- Mg5CdSeTe5 (Cm, monoclinic): PBEsol+D3(BJ) (remark: doubtful: it includes the strain energy of another functional's geometry) energy relative to the composition-weighted average of Cd6SeTe5 and Mg6SeTe5 in their Cm forms 4.451 meV/atom